Calculated properties

interstitially incorporated H close to where the SiO2 film meets the Si(001) substrate in model 3, 5.6 Å deep in the amorphous SiO2 measured from interface #1, number of bonds: 1 to O for charge +1 e, 1 to Si for charge -1 e / r2SCAN meta-GGA (remark: one site in one model; shallow levels aren't counted; its depth differs with its charge) / stable charge with the Fermi level at the VBM of Si 1 e / stable charge with the Fermi level at the CBM of Si -1 e